{"formula": "C6H8O5", "sg": "P2/c", "xc": "HSE06+D3", "calculated Eg [eV]": 4.1}
{"formula": "TaMoRh2", "sg": "P4/mmm", "case": "at 5 GPa", "xc": "PBEsol", "calculated Eg [eV]": 0.0}
{"formula": "LaSb2O4Cl", "sg": "P4/mmm", "xc": "PBEsol", "enthalpy of formation [eV/atom]": -2.1}
{"formula": "Hf3ZrC2", "sg": "R-3m", "xc": "PET-MAD-S 1.6 (machine-learned potential)", "volume per atom [Å3/atom]": 17}
{"formula": "MnHf2Se3S3", "sg": "Cm, #8", "case": "using the Ti2MnSe3S3 cell parameters", "xc": "r²SCAN+rVV10", "total magnetic moment per atom [μB per atom]": 0.3}
{"formula": "WSc6O12", "sg": "R-3, #148", "xc": "PBEsol", "remark": "doubtful", "electron effective mass m* [m_0]": 4.04}
{"formula": "molybdenum iron boride", "sg": "P4/mbm, #127", "case": "under biaxial strain of +1.6% in the (110) plane", "xc": "mBEEF", "reflectance R at λ = 589 nm [%]": 57.19, "real refractive index (589 nm)": 3.485, "k (589 nm)": 3.528, "real refractive index (193 nm)": 1.794, "k (193 nm)": 2.584}
{"formula": "CoIr3", "sg": "I4/mmm, #139", "case": "uniaxial [001] strain of -2%", "xc": "PBEsol", "volume per atom [Å3/atom]": 13}